Simulation summary

With RPBE, we obtain for a 2-atom Au cluster on TiN(111), with a full layer of NH in the places of the next N (unreacted with the surface) (remark: the same calculation in r2SCAN+rVV10 missed its lab check; an idealized termination) an energy of the heaped or upright form less the flat-lying form of -0.10 eV.